At the HSEsol level, Mg2Bi2O7 in C2/m shows a lowest q = 0 optical phonon frequency ν_opt (minus sign if imaginary) of -88.89 1/cm.
According to PBEsol, W4Nb3Mo in Cm (-0.75% biaxial strain in the (001) plane) has a lowest q = 0 optical phonon frequency ν_opt (minus sign if imaginary) of 145.2 1/cm.
At the r2SCAN level, Lu3AuO6 in P-1 (on the lattice of Lu3CuO6) shows a lowest q = 0 optical phonon frequency ν_opt (minus sign if imaginary) of 77.52 1/cm.
At the PBEsol level, SnTi2CGe2 in I-4m2 shows a lowest q = 0 optical phonon frequency ν_opt (minus sign if imaginary) of 27.75 1/cm.
At the rVV10 level, In4Se3S in R3m (at 2 GPa) shows a lowest q = 0 optical phonon frequency ν_opt (minus sign if imaginary) of 26.55 1/cm.
According to PET-OMAD-S+D3(BJ) (machine-learned potential), CaGa2S2Te2 in C2 has a lowest q = 0 optical phonon frequency ν_opt (minus sign if imaginary) of 46.58 1/cm.
According to r2SCAN, GaAsS3Se in P1 has a lowest q = 0 optical phonon frequency ν_opt (minus sign if imaginary) of 67.74 1/cm, a one-third of the trace of the high-frequency dielectric tensor of 5.766 and an orientationally averaged refractive index in the long-wavelength limit of 2.401.
At the PET-OMAD-S (machine-learned potential) level, CaMgSbH in P4/nmm (lattice parameters set to CaMgBiH values) shows a lowest q = 0 optical phonon frequency ν_opt (minus sign if imaginary) of 82.16 1/cm.